First-principles data

| Formula | Symmetry | System | Functional | Computed E_g^dir [eV] |
|---|---|---|---|---|
| CsRb3Na2Li2Te4 | Fmm2 | - | B3LYP | 3.385 |
| ordered Al₁.₅Ga₀.₅Se₃ | Cm | +3% (001) biaxial strain | DFT (LDA) | 1.878 |